First-principles data

When the (001) face of thorium platinum tin germanide Th2PtSn2Ge (Imm2) is calculated with r²SCAN+rVV10, the surface energy is 0.78 J/m². We ran r2SCAN meta-GGA on spinel ZnGa2O4 (Fd-3m) and found that its hole self-trapping energy is 0.20 eV and its depth of the self-trapped hole's level is 0.94 eV. We ran r2SCAN meta-GGA on NiRhIr2 (P4mm) and found that its density is 17.13 g/cm³, its cohesive energy is 6.07 eV/atom and its states at Fermi level is 1.028 per eV per atom. When Te2SeI2 (R-3m) is calculated with optB86b-vdW, the volume is 33.6 Å³ per atom. When the osmium titanium silicide Os2TiSi (Fm-3m) is calculated with r2SCAN meta-GGA, the volume is 13.5 Å³ per atom. We ran r2SCAN meta-GGA on L12 TaIr3 (Pm-3m) and found that its density is 21.24 g/cm³, its energy above competing phases is -160 meV/atom, its cohesive energy is 8.08 eV/atom and its states at Fermi level is 0.28 per eV per atom. Experiment gives TaIr3 (Pm-3m) a density of 20.6 g/cm³ (approximate). We ran r2SCAN meta-GGA on the K-Pt-Ga compound KPt2Ga2 (P-3m1) and found that its formation energy is -0.43 eV per atom. When SrCaAl4 (F-43m) is calculated with r2SCAN meta-GGA, the volume is 22.4 Å³ per atom. When NaHSeO4 (P2_1/c) is calculated with G0W0 from r²SCAN, the least direct gap by G0W0 from r2SCAN is 7.74 eV and the excess of the least direct gap over the band gap by G0W0 from r2SCAN is 0.02 eV. When the (103) face of rhodium cadmium germanide Rh2CdGe (P4/mmm) is calculated with r2SCAN meta-GGA, the surface energy is 1.35 J/m². We ran RPBE on the (101) face of Nd-Pt-Sn compound NdPtSn (Pnma) and found that its adsorption energy of H by RPBE is -0.40 eV, its adsorption energy of CH3 by RPBE is 0.76 eV and its adsorption energy of H less that of CH3 by RPBE is -1.16 eV. When the lanthanum magnesium silicide LaMgSi (P4/nmm) is calculated with r2SCAN meta-GGA, the largest atomic moment is 0.29 μB, the magnetisation is 0.13 T, the size of the spin polarisation at Fermi level is 2 % and the lead of parallel spins over the best other order is 17.7 meV per magnetic atom. When Li4B3N3Te2 (P321) is calculated with HSE06 with spin-orbit coupling, the band gap with spin-orbit coupling in HSE06 is 3.10 eV, the spin splitting at the valence edge in HSE06 is 41 meV, the Rashba coefficient of the valence edge in HSE06 is 0.22 eV Å, the share of the valence edge's spins on one axis in HSE06 is 100 %, the overall share of the valence edge's spins on one axis in HSE06 is 100 % and the spin splitting at the conduction edge in HSE06 is 1 meV. We ran r2SCAN meta-GGA on Nb5B8O2 (P-3m1) and found that its volume is 10.0 Å³ per atom. We ran RPBE on the (101) surface of LaPdSn (Pnma) (remark: on (101), nearest to Sn) and found that its barrier to splitting gaseous N2 in RPBE is 1.59 eV, its barrier to splitting adsorbed N2 in RPBE is 1.78 eV, its transition-state energy for splitting N2 in RPBE is 1.59 eV and its energy of N2's fragments side by side in RPBE is 0.90 eV. When the titanium tin oxide TiSnO3 (R3m) is calculated with r2SCAN meta-GGA, the formation energy is -2.44 eV per atom. When the Cu-Ga compound CuGa2 (Fm-3m) is calculated with r2SCAN meta-GGA, the magnetic moment is 0.00 μB per atom. We ran DD-r²SCANH with spin-orbit coupling on orthorhombic perovskite CeBaO3 (Pnma) and found that its computed band gap is 4.42 eV. As measured, it has a band gap of 3.2 eV (perovskite). When the Gd-Y-Zn compound GdY2Zn3 (P-3m1) is calculated with two-component LDA, the positron lifetime in the perfect crystal is 179 ps. When the (0001) face of lithium barium rhodium phosphide Li3Ba4RhP2 (R3m) is calculated with learned potential, on a structure that it relaxed and DFT didn't, the adsorption energy of N by a learned potential, which relaxed the structure is -0.43 eV. When Cu: the Cu(111) surface with 3 O added, structure f0ddbc is calculated with r2SCAN meta-GGA, the energy from the start is -3.41 eV. We ran r2SCAN meta-GGA on TiGeSi (Cmcm) and found that its volume is 15.1 Å³ per atom. We ran r2SCAN meta-GGA on the (101) face of zinc gallium arsenide ZnGa8As9 (I-4m2) and found that its surface energy is 0.88 J/m². When Y2ScPd (Pnma) is calculated with r2SCAN meta-GGA, the volume is 26.1 Å³ per atom.